First-principles data

- O interstitial in amorphous In-Zn-O (In:Zn = 5:1), at a site where it rests at charge 0 as a peroxide ion, with O bonded to Zn at 1.95 Å, In at 2.36 Å, and O bonded to Zn at 2.12 Å, In at 2.15 Å, Fermi level at the conduction band minimum, against ½O2: HSE06 (relaxed in HSE06) (remark: a learned potential made the glass; not checked against measurements, and a related check on crystals missed; one site in one model; includes a lasting rearrangement of the glass) formation energy in charge state -1 0.54 eV, formation energy in charge state -2 -0.45 eV
- PF2–MoSi2(110) adsorption system (tetragonal substrate, molybdenum/silicon surface termination): optB88-vdW//rev-vdW-DF2 (remark: the same calculation in rev-vdW-DF2 missed its lab check; some starts fell apart, so it may be short-lived) ΔE_f (vs. HF(g), PH3(g), H2(g)) -1.90 eV
- AlFI adsorbate on D0₂₃-type ZrAl3(110), Al termination: optB88-vdW//rev-vdW-DF2 (remark: the same calculation in rev-vdW-DF2 missed its lab check) ΔE_form (ref. Al(s), HF(g), HI(g), H2(g)) -3.86 eV
- interstitial O near the interfaces of HfO2 on an interfacial SiO2 layer on Si(001), 0.1 Å into the amorphous SiO2 from interface 2, the first interface of SiO2 with HfO2, bonded to 1 Hf + 1 O + 1 Si at charge 0, bonded to 1 Hf + 1 Si at charge -2, Fermi level at the VBM of Si, against O2 molecules: r2SCAN (remark: one site in one model; not checked against measurements) defect formation energy in charge state 0 0.95 eV
- atomic O adsorbed on Si-terminated Mo3Si(110) precovered with 14.8 O per nm², 1.35 nm² cell: RPBE//rev-vdW-DF2 (remark: the same calculation in rev-vdW-DF2 missed its lab check on clean surfaces; the surface itself rearranges; the layer rearranges into a higher form than its reference, and a lower one may exist; the layer has a lower arrangement that the search missed) ΔE_f [H2O(g)/H2(g) reference] 0.00 eV, adsorption energy relative to that on the clean surface (positive = destabilized) 0.26 eV
- Ir(cyclo[CCHCHCHCH]) adsorbed on Al/Ir-terminated IrAl(110) precovered with 4.9 AlCl per nm², 1.02 nm² cell: RPBE//rev-vdW-DF2 (remark: the same calculation in rev-vdW-DF2 missed its lab check on clean surfaces; the layer rearranges into a higher form than its reference, and a lower one may exist; an adsorbed state may be short-lived) formation energy (reference species: Ir(s), CH4(g), H2(g)) 6.99 eV, adsorption energy relative to that on the clean surface (positive = destabilized) -0.45 eV
- interstitial-type H defect near the boundary of non-crystalline Al2O3 on non-crystalline SiO2, 3.6 Å into the amorphous SiO2 from interface 1, bonded to 1 O at charge +1, bonded to 1 Si at charge -1, Fermi level at the VBM of amorphous Al2O3, against H2 molecules: HSE06 (remark: one site in one model; not checked against measurements) defect formation energy in charge state 0 2.29 eV
- amorphous indium gallium zinc oxide (In:Ga:Zn = 10:1:1 in atomic ratio) with interstitial fluorine, at a site where it rests at charge -1 as a fluoride ion, with F bonded to In at 2.04 Å, In at 2.08 Å, Fermi level at the conduction band minimum, against ½F2: r2SCAN (remark: a learned potential made the glass; not checked against measurements; one site in one model) formation energy in charge state -1 -3.05 eV
- Rh(cyclo[CCH2CH2CHCHCH2CH2CH])Cp adsorbed on Rh(100): r2SCAN+rVV10//rev-vdW-DF2 (remark: the same calculation in rev-vdW-DF2 missed its lab check; an adsorbate's ring lies on the surface, and has nearly left its metal) formation energy (reference species: Rh(s), CH4(g), H2(g)) 11.45 eV
- interstitial-type O defect near the boundary of non-crystalline Al2O3 on non-crystalline InGaZn4O7, 5.1 Å into the amorphous Al2O3 from interface 1, bonded to 3 Al at charge 0, bonded to 3 Al at charge -2, Fermi level at the VBM of amorphous InGaZn4O7, against O2 molecules: HSE06 (remark: one site in one model; not converged with the cell's size; not checked against measurements) defect formation energy in charge state -2 5.13 eV
- SiH3SiH2 adsorbed on Co/Si-terminated CoSi(100) precovered with 13.7 Si per nm², 1.17 nm² cell: RPBE//rev-vdW-DF2 (remark: the same calculation in rev-vdW-DF2 missed its lab check on clean surfaces) ΔE_f [SiH4(g)/H2(g) reference] -0.46 eV, adsorption energy relative to that on the clean surface (positive = destabilized) 1.05 eV
- CH2OH* on dmbd-precovered Ru(0001) (1.3 dmbd/nm²), 1.59 nm² cell, dmbd: 2,3-dimethylbutadiene: RPBE//rev-vdW-DF2 (remark: the same calculation in rev-vdW-DF2 missed its lab check on clean surfaces) ΔE_f (vs. CH4(g), H2O(g), H2(g)) 1.87 eV
- atomic hydrogen on the Si-terminated (011) surface of IrSi (lattice axes b < a < c), precovered with 12.7 H atoms per nm², 1.57 nm² cell: optB88-vdW//rev-vdW-DF2 (remark: the same calculation in rev-vdW-DF2 missed its lab check on clean surfaces) H2(g)-referenced formation energy -0.19 eV, adsorption energy relative to that on the clean surface (positive = destabilized) 0.10 eV
- SiH2CH3 adsorbed at Ni/Si-terminated NiSi(111) with 1.9 nm⁻² of pre-adsorbed Me-amd, 1.54 nm² cell, Me-amd: N,N'-dimethylacetamidinate: optB88-vdW//rev-vdW-DF2 (remark: the same calculation in rev-vdW-DF2 missed its lab check on clean surfaces; the layer rearranges into a higher form than its reference, and a lower one may exist; the search may have missed a lower arrangement of the layer) ΔE_f (vs. CH4(g), SiH4(g), H2(g)) -0.62 eV
- near-interface Ga vacancy in a pseudomorphic Al0.5Ga0.5N/GaN(0001) heterostructure, 1.0 Å into the Al0.5Ga0.5N from interface 2, the N face, (000-1), of GaN against Al0.5Ga0.5N, at a site bonded to 4 N, Fermi level at the VBM of GaN, against α-Ga: HISS (remark: one site in one model; a hybrid's energy for a metal is a doubtful reference; not checked against measurements) defect formation energy in charge state 0 8.12 eV, defect formation energy in charge state -1 9.65 eV, defect formation energy in charge state -2 11.80 eV, defect formation energy in charge state -3 14.33 eV
- adsorbed Al(CH3)2 on Al3Sc(111) (mixed Al/Sc termination, I precoverage 5.2 nm⁻²), 1.16 nm² cell: optB88-vdW//rev-vdW-DF2 (remark: the same calculation in rev-vdW-DF2 missed its lab check on clean surfaces; the layer rearranges into a higher form than its reference, and a lower one may exist) formation energy (reference species: Al(s), CH4(g), H2(g)) 0.47 eV, adsorption energy relative to that on the clean surface (positive = destabilized) 0.33 eV